{"compound": "barium bromide", "space_group": "#157", "system": "neutral H in an interstitial position (H_i), 27-atom cell, Br-rich", "method": "PET-OMat-S (machine-learned potential)", "formation energy [eV]": 2.06}
{"compound": "MnCo3B2", "space_group": "#42", "system": "neutral Co-on-B antisite (CoB), 36-atom cell, from the pure elements", "method": "hybrid DFT (HSE06)", "remark": "doubtful: it includes the strain energy of another functional's geometry", "formation energy [eV]": 3.24}
{"compound": "Ti5NbC2N4", "space_group": "#156", "system": "neutral C vacancy (VC) (site 2 of 2), 48-atom cell, from the pure elements", "method": "DFT-PBEsol", "formation energy [eV]": 1.04}
{"compound": "In6P2As3Sb", "space_group": "#5", "system": "neutral Sb-on-P antisite (SbP) (site 1 of 2), 36-atom cell, from the pure elements", "method": "DFT-PBEsol", "formation energy [eV]": 0.39}
{"compound": "ordered AlP0.875As0.125", "space_group": "#38", "system": "neutral P vacancy (VP) (site 2 of 5), 32-atom cell, from the pure elements", "method": "MACE-MPA-0+D3(BJ) (machine-learned potential)", "formation energy [eV]": 3.55}
{"compound": "RbSnCl2I", "space_group": "#2", "system": "neutral Cl vacancy (VCl), 30-atom cell, from the pure elements", "method": "PET-OMat-S (machine-learned potential)", "formation energy [eV]": 2.78}
{"compound": "Sr6RhPt", "space_group": "#163", "system": "neutral Pt vacancy (VPt), 32-atom cell, from the pure elements", "method": "r²SCAN+SOC", "remark": "doubtful: it includes the strain energy of another functional's geometry", "formation energy [eV]": 1.83}
{"compound": "YSc6N7", "space_group": "#71", "system": "neutral Sc vacancy (VSc) (site 1 of 3), 28-atom cell, from the pure elements", "method": "DFT (r2SCAN)", "formation energy [eV]": 10.41}